Computed values

With rev-vdW-DF2//r2SCAN+rVV10, we obtain for the reaction Cl* + H* → HCl(g) (recombinative desorption) at the two atoms of one dimer (Si-Cl and Si-H) on otherwise clean Si(001)-2×1, with one Ge atom in the nearest like top site that isn't bonded to the site (2.36 nm² cell) (remark: r2SCAN+rVV10 missed its lab check on barriers; a lower path may exist; no saddle was found) an activation barrier of 2.64 eV.
Calculations on the reaction Ru(tmm)(CO)3 → C7H5O3Ru* + H* (by C-H scission; Ru(tmm)(CO)3 = tricarbonyl(trimethylenemethane)ruthenium) on pristine Co(0001) (0.84 nm² supercell) with rev-vdW-DF2//r2SCAN+rVV10 (remark: r2SCAN+rVV10 missed its lab check on barriers; the adsorbed molecule has a nearly broken bond) yield an activation barrier (from the adsorbed state) of 0.49 eV.
Calculations on the reaction pyrrole → C4H4N* + H* (by C-H scission) on pristine Cu(111) (0.88 nm² supercell) with rev-vdW-DF2//r2SCAN+rVV10 (remark: r2SCAN+rVV10 missed its lab check on barriers) yield an activation barrier (from the adsorbed state) of 1.43 eV and a transition-state energy (relative to the separated reactants) of 0.79 eV.
With r2SCAN+rVV10, we obtain for the ligand transfer F* + CCl4 → Cl* + CFCl3, which hands Cl to a top Al atom (originally bonded to 3 O and 3 F) on (0001) surface of fluorinated α-Al$_{2}$O$_{3}$, 15.3 F atoms/nm² (1.37 nm² surface cell) (remark: this method missed its lab check on barriers; a lower path may exist; a surface atom is also pulled from its site) an activation barrier (from the adsorbed state) of 2.79 eV and a transition-state energy (relative to the separated reactants) of 2.49 eV.
Calculations on the reaction H(g) + Cl* → HCl(g) (abstraction by a radical) at a surface Si atom on chlorine-passivated silicon (001) 2×1 surface at +1.5% strain parallel to the surface (2.44 nm² surface cell) with HSE06-D3(BJ)//r2SCAN+rVV10 (remark: r2SCAN+rVV10 missed its lab check on barriers) yield an activation barrier (from the adsorbed state) of 0.35 eV, a transition-state energy (relative to the separated reactants) of 0.34 eV, a reverse barrier (from the adsorbed products) of 0.84 eV and an overall barrier (largest rise from any state to a later one, desorption included) of 0.35 eV.
With HSE06-D3(BJ)//r2SCAN+rVV10 with a ωB97M-V cluster correction, we obtain for the reaction H* + H* → H2(g) (recombinative desorption) at neighbouring atoms of two dimers in one row (Ge-H and Ge-H) on H-covered Ge(001)-2×1 with one B atom in place of the first atom's dimer partner (no H bonded to B, surface unit cell of 2.56 nm²) (remark: r2SCAN+rVV10 missed its lab check on barriers) an activation barrier of 2.20 eV and a reverse barrier (from the adsorbed products) of 0.47 eV.
With rev-vdW-DF2 on r2SCAN+rVV10 geometries, we obtain for the reaction Al-N + H2O → Al-OH + H-N of one molecule with one Al-N bond in Al$_{3}$O$_{3}$N in non-crystalline form (via the lowest-energy TS located among the bonds studied) (remark: barely checked against measurements; a learned potential made the glass; probably about 0.2 eV too low, to judge by coupled cluster on molecules; the search is unsure in glasses with a metal; the molecule may have easier ways to react) an activation barrier (from the molecule's lowest state beside the bond) of 0.48 eV.
With RPBE//r2SCAN+rVV10, we obtain for the ligand transfer O* + SF4 → O-SF3* + F*, which hands F to a top In atom (originally bonded to 5 O) on bare bixbyite In2O3(111) (1.78 nm² cell) (remark: not checked against measurements; a lower path may exist; the ligand ends on another atom) an activation barrier (from the adsorbed state) of 0.24 eV, a transition-state energy (relative to the separated reactants) of 0.29 eV and an overall barrier (largest rise from any state to a later one) of 0.29 eV.